Simulation summary

rev-vdW-DF2 run on HCO(ads) on Ru(10-15) with an initial EtCp coverage of 1.8 per nm², surface cell area 1.69 nm² finished: q_Bader(ads) = -0.59 e, work function change upon adsorption, ΔΦ = 0.10 eV, ω_max of the adsorbate (harmonic) = 2699 1/cm